Calculated properties

* amorphous InGaZnO4 generated with a cooling rate of 270 K/ps, O atom (bonded to 1 In, 1 Ga and 1 Zn; to 1 In, 1 Ga and 2 Zn without the defect; 2.71 Å from the defect) at an O vacancy (charge +2; the missing O was bonded to 3 In and 1 Ga; nearest metals In at 2.0 Å, In at 2.2 Å, Ga at 2.8 Å, In at 2.8 Å and In at 3.5 Å): HSE06 on r²SCAN geometries (remark: such values missed their lab check; a learned potential made the glass; the structure isn't a minimum in HSE06; includes a lasting rearrangement of the glass) ¹⁷O quadrupolar coupling constant C_Q 3.49 MHz